Computed values

Mg5SnBr12 (space group C2/m) by r2SCAN+rVV10 => Bader volume averaged over Mg sites 6.0 Å^3, Bader volume averaged over Sn sites 22.2 Å^3, Bader volume averaged over Br sites 37.2 Å^3
Ni7B3 (space group P63mc) by DFT (r2SCAN) => Bader volume averaged over Ni sites 9.8 Å^3, Bader volume averaged over B sites 6.9 Å^3
AuAs2 (space group Pnnm) by DFT (r2SCAN) => Bader volume averaged over Au sites 21.4 Å^3, Bader volume averaged over As sites 20.9 Å^3
BaMnGe2S6 (space group C2/c) by DFT (r2SCAN) => Bader volume averaged over Ba sites 26.2 Å^3, Bader volume averaged over Mn sites 12.4 Å^3, Bader volume averaged over Ge sites 13.2 Å^3, Bader volume averaged over S sites 28.6 Å^3
La2ScIr4Ga3 (space group P-4m2) by DFT (r2SCAN) => Bader volume averaged over La sites 21.0 Å^3, Bader volume averaged over Sc sites 11.0 Å^3, Bader volume averaged over Ir sites 24.9 Å^3, Bader volume averaged over Ga sites 14.3 Å^3
V2Zn2Ga (space group Cmcm) by DFT (r2SCAN) => Bader volume averaged over V sites 12.3 Å^3, Bader volume averaged over Zn sites 14.7 Å^3, Bader volume averaged over Ga sites 16.7 Å^3
Y2MgFe2 (space group P4/mbm) by DFT (r2SCAN) => Bader volume averaged over Y sites 18.0 Å^3, Bader volume averaged over Mg sites 12.1 Å^3, Bader volume averaged over Fe sites 30.7 Å^3
HfNi4Al8 (space group I4/mmm) by DFT (r2SCAN) => Bader volume averaged over Hf sites 15.5 Å^3, Bader volume averaged over Ni sites 20.8 Å^3, Bader volume averaged over Al sites 9.8 Å^3
K3Na3PbI8 (space group R-3m) by r2SCAN+rVV10 => Bader volume averaged over K sites 22.4 Å^3, Bader volume averaged over Na sites 10.4 Å^3, Bader volume averaged over Pb sites 27.1 Å^3, Bader volume averaged over I sites 57.3 Å^3
Na2CeSnCl8 (space group P2/m) by r2SCAN+rVV10 => Bader volume averaged over Na sites 9.2 Å^3, Bader volume averaged over Ce sites 19.6 Å^3, Bader volume averaged over Sn sites 18.0 Å^3, Bader volume averaged over Cl sites 33.9 Å^3
Ba2N2S (space group C2/c) by r2SCAN+rVV10 => Bader volume averaged over Ba sites 26.7 Å^3, Bader volume averaged over N sites 16.2 Å^3, Bader volume averaged over S sites 35.1 Å^3
KAg2NbBr8 (space group P-1) by r2SCAN+rVV10 => Bader volume averaged over K sites 22.1 Å^3, Bader volume averaged over Ag sites 22.5 Å^3, Bader volume averaged over Nb sites 12.3 Å^3, Bader volume averaged over Br sites 35.5 Å^3
Hf2Pd9Pt (space group P4/mmm) by DFT (r2SCAN) => Bader volume averaged over Hf sites 12.2 Å^3, Bader volume averaged over Pd sites 16.1 Å^3, Bader volume averaged over Pt sites 17.9 Å^3
BaCrS3 (space group P63/mmc) by DFT (r2SCAN) => Bader volume averaged over Ba sites 25.9 Å^3, Bader volume averaged over Cr sites 8.9 Å^3, Bader volume averaged over S sites 25.3 Å^3
BaAuIn (space group P-62m) by DFT (r2SCAN) => Bader volume averaged over Ba sites 27.3 Å^3, Bader volume averaged over Au sites 32.1 Å^3, Bader volume averaged over In sites 28.6 Å^3
C13H18ClNO (space group P-1) by r2SCAN+rVV10 => Bader volume averaged over C sites 9.4 Å^3, Bader volume averaged over H sites 6.5 Å^3, Bader volume averaged over O sites 16.9 Å^3, Bader volume averaged over N sites 10.0 Å^3, Bader volume averaged over Cl sites 28.3 Å^3
HfVSn (space group P4/nmm) by DFT (r2SCAN) => Bader volume averaged over Hf sites 17.1 Å^3, Bader volume averaged over V sites 14.1 Å^3, Bader volume averaged over Sn sites 27.3 Å^3
La3Ga4Ge4 (space group P2/m) by DFT (r2SCAN) => Bader volume averaged over La sites 23.5 Å^3, Bader volume averaged over Ga sites 20.7 Å^3, Bader volume averaged over Ge sites 26.3 Å^3
RbPdF4 (space group C2/c) by DFT (r2SCAN) => Bader volume averaged over Rb sites 25.7 Å^3, Bader volume averaged over Pd sites 12.4 Å^3, Bader volume averaged over F sites 14.4 Å^3
CaRu4Si2 (space group Cmmm) by DFT (r2SCAN) => Bader volume averaged over Ca sites 12.5 Å^3, Bader volume averaged over Ru sites 16.1 Å^3, Bader volume averaged over Si sites 16.2 Å^3
La2NiPt3Al4 (space group P-4m2) by DFT (r2SCAN) => Bader volume averaged over La sites 21.1 Å^3, Bader volume averaged over Ni sites 19.6 Å^3, Bader volume averaged over Pt sites 32.6 Å^3, Bader volume averaged over Al sites 7.9 Å^3
Sc6GeAs2Te3 (space group C2/m) by DFT (r2SCAN) => Bader volume averaged over Sc sites 11.8 Å^3, Bader volume averaged over Ge sites 31.9 Å^3, Bader volume averaged over As sites 31.4 Å^3, Bader volume averaged over Te sites 37.0 Å^3
RbK2Rh3F12 (space group R-3m) by DFT (r2SCAN) => Bader volume averaged over Rb sites 22.8 Å^3, Bader volume averaged over K sites 22.8 Å^3, Bader volume averaged over Rh sites 12.1 Å^3, Bader volume averaged over F sites 14.9 Å^3
SrLaPd2Sb2 (space group P63/mmc) by r2SCAN+rVV10 => Bader volume averaged over Sr sites 19.8 Å^3, Bader volume averaged over La sites 22.6 Å^3, Bader volume averaged over Pd sites 25.5 Å^3, Bader volume averaged over Sb sites 31.6 Å^3